{"formula": "Rb4Pd2Se3S", "sg": "Cm", "xc": "HSE06 hybrid DFT", "shear modulus (Hill average) [GPa]": 14.41, "Young's modulus (Hill average) [GPa]": 37.20, "highest zone-centre vibration of the computed cell [cm⁻¹]": 288.7, "energy of mixing from Rb2PdS2 and Rb2PdSe2 in the Immm structure [meV/atom]": 3.997, "Poisson's ratio (Hill average)": 0.291, "longitudinal speed of sound in a polycrystal [km/s]": 3.221}
{"formula": "Ba2TiPdO6", "sg": "No. 225", "xc": "DFT (PBEsol)", "shear modulus (Hill average) [GPa]": 98.71, "Young's modulus (Hill average) [GPa]": 248.5, "elastic constant C11 [GPa]": 300.6, "elastic constant C12 [GPa]": 106.9, "elastic constant C44 [GPa]": 99.97}
{"formula": "Cu2HfS3", "sg": "No. 12", "xc": "DFT (PBEsol)", "shear modulus (Hill average) [GPa]": 25.82, "Young's modulus (Hill average) [GPa]": 68.00, "Poisson's ratio (Hill average)": 0.317, "longitudinal speed of sound in a polycrystal [km/s]": 3.929, "transverse speed of sound in a polycrystal [km/s]": 2.035}
{"formula": "NaTaN2", "sg": "No. 122", "xc": "DFT (PBEsol)", "shear modulus (Hill average) [GPa]": 35.48, "Young's modulus (Hill average) [GPa]": 90.84, "elastic constant C11 [GPa]": 119.2, "elastic constant C12 [GPa]": 33.85, "elastic constant C13 [GPa]": 55.17}
{"formula": "Sr2ZnO2Br2", "sg": "C2/m", "xc": "MACE-MPA-0 (machine-learned potential)", "shear modulus (Hill average) [GPa]": 18.26, "Young's modulus (Hill average) [GPa]": 47.82, "Poisson's ratio (Hill average)": 0.310, "longitudinal speed of sound in a polycrystal [km/s]": 3.800, "transverse speed of sound in a polycrystal [km/s]": 1.996, "elastic Debye temperature [K]": 235.8}
{"formula": "Al5As2Sb3", "sg": "No. 44", "xc": "PET-OMAD-S (machine-learned potential)", "shear modulus (Hill average) [GPa]": 31.16, "Young's modulus (Hill average) [GPa]": 78.98, "Poisson's ratio (Hill average)": 0.267, "Vickers hardness (empirical estimate) [GPa]": 4.705, "longitudinal speed of sound in a polycrystal [km/s]": 4.905, "transverse speed of sound in a polycrystal [km/s]": 2.764}
{"formula": "NbZrN", "sg": "No. 129", "xc": "SevenNet-l3i5 (machine-learned potential)", "shear modulus (Hill average) [GPa]": 68.15, "Young's modulus (Hill average) [GPa]": 171.2, "elastic constant C11 [GPa]": 255.4, "elastic constant C12 [GPa]": 134.3, "elastic constant C13 [GPa]": 46.61, "elastic constant C33 [GPa]": 156.1}
{"formula": "KNa5H4F2", "sg": "Cm", "xc": "SevenNet-0 (machine-learned potential)", "shear modulus (Hill average) [GPa]": 12.59, "Young's modulus (Hill average) [GPa]": 31.49, "highest zone-centre vibration of the computed cell [cm⁻¹]": 818.7, "energy of mixing from K3H2F and Na3H2F in the P-3m1 structure [meV/atom]": 26.89, "Poisson's ratio (Hill average)": 0.251, "longitudinal speed of sound in a polycrystal [km/s]": 4.502}
{"formula": "SnB2TiSe6", "sg": "R-3", "xc": "DFT (PBEsol)", "shear modulus (Hill average) [GPa]": 22.06, "Young's modulus (Hill average) [GPa]": 57.59, "elastic constant C11 [GPa]": 106.3, "elastic constant C12 [GPa]": 42.85, "elastic constant C13 [GPa]": 36.13}
{"formula": "ScGeSbSe4", "sg": "No. 160", "xc": "rVV10", "shear modulus (Hill average) [GPa]": 22.82, "Young's modulus (Hill average) [GPa]": 57.27, "elastic constant C11 [GPa]": 84.42, "elastic constant C12 [GPa]": 27.79, "elastic constant C13 [GPa]": 23.53}
{"formula": "TlZnF3", "sg": "No. 221", "xc": "PET-MAD-S 1.6 (machine-learned potential)", "shear modulus (Hill average) [GPa]": 32.15, "Young's modulus (Hill average) [GPa]": 85.23, "elastic constant C11 [GPa]": 122.3, "elastic constant C12 [GPa]": 60.90, "elastic constant C44 [GPa]": 33.15, "Poisson's ratio (Hill average)": 0.325}
{"formula": "Zn5S4Te", "sg": "No. 160", "xc": "DFT (PBEsol)", "shear modulus (Hill average) [GPa]": 31.40, "Young's modulus (Hill average) [GPa]": 81.96, "elastic constant C11 [GPa]": 115.5, "elastic constant C12 [GPa]": 51.41, "elastic constant C13 [GPa]": 40.75}
{"formula": "GaGePb", "sg": "No. 166", "xc": "MACE-MPA-0 (machine-learned potential)", "shear modulus (Hill average) [GPa]": 7.76, "Young's modulus (Hill average) [GPa]": 21.71, "elastic constant C11 [GPa]": 37.30, "elastic constant C12 [GPa]": 29.64, "elastic constant C13 [GPa]": 35.11, "elastic constant C33 [GPa]": 70.10}
{"formula": "BaSr4N2Te2", "sg": "No. 12", "xc": "MACE-MPA-0 (machine-learned potential)", "shear modulus (Hill average) [GPa]": 12.44, "Young's modulus (Hill average) [GPa]": 31.82, "Poisson's ratio (Hill average)": 0.279, "longitudinal speed of sound in a polycrystal [km/s]": 3.066, "transverse speed of sound in a polycrystal [km/s]": 1.697, "elastic Debye temperature [K]": 175.6}
{"formula": "PoTeSe4", "sg": "No. 10", "xc": "DFT-LDA", "shear modulus (Hill average) [GPa]": 18.62, "Young's modulus (Hill average) [GPa]": 48.18, "highest zone-centre vibration of the computed cell [cm⁻¹]": 210.0, "energy of mixing from TeSe2 and PoSe2 in the R-3m structure [meV/atom]": 1.608, "Poisson's ratio (Hill average)": 0.294}
{"formula": "AgZrZn2", "sg": "No. 38", "xc": "PET-OMAD-S (machine-learned potential)", "shear modulus (Hill average) [GPa]": 45.14, "Young's modulus (Hill average) [GPa]": 118.2, "Poisson's ratio (Hill average)": 0.310, "longitudinal speed of sound in a polycrystal [km/s]": 4.440, "transverse speed of sound in a polycrystal [km/s]": 2.332, "elastic Debye temperature [K]": 305.0}